Crystal, Case, Functional, Remark, "ΔE_removal at the most favorable site found, with any ligands drawn from the surface [eV]"
"SrO-terminated (001) face of tetragonal SrTiO3, bare to begin with, after each of 5.0 O per nm² is replaced by 2 F", "removal of one surface atom as TiF4(g), periodic surface cell, 1.21 nm² in area", RPBE//r2SCAN+rVV10, "not checked against measurements; a rebuilt layer, which a real surface needn't reach; an upper bound", 5.14
"initially bare Si(111), with adatoms and rest atoms (2×2), after adsorbing 10.4 Cl per nm²", "removal of one surface atom as SiCl3(g), 1.53 nm² cell", RPBE//r2SCAN+rVV10, "not checked against measurements; a rebuilt layer, which a real surface needn't reach; an upper bound", 1.48
"bare buckled-dimer Ge(100), p(2×2) cell, following iodine adsorption to 4.7 × 10¹⁴ cm⁻²", "removal of one surface atom as GeI2(g), periodic surface cell, 1.28 nm² in area", r2SCAN+rVV10, not checked against measurements; an upper bound, 3.86
initially bare 4H-SiC(11-20) after adsorption of 22.4 O per nm², "removal of one surface atom as Si(g), periodic surface cell, 1.07 nm² in area", HSE06//r2SCAN+rVV10, "not checked against measurements; a lower structure may exist; a rebuilt layer, which a real surface needn't reach; an upper bound", 10.54
initially clean W(100) after adsorption of 15.0 F atoms per nm², "removal of one surface atom as WF6(g), periodic surface cell, 0.80 nm² in area", r2SCAN+rVV10, not checked against measurements; an upper bound; r2SCAN+rVV10's magnetism here may be an artefact, 5.79
"GaN(10-10) surface carrying 6.1 adsorbed chlorine atoms per nm², with no adsorbates beforehand", "removal of one surface atom as GaCl3(g), periodic surface cell, 0.99 nm² in area", RPBE//r2SCAN+rVV10, "not checked against measurements; a rebuilt layer, which a real surface needn't reach; an upper bound", 1.66